Computed values

DFT (PBEsol) predicts that Na6MgSn2 (space group C2/m) has a formation energy of -0.15 eV/atom.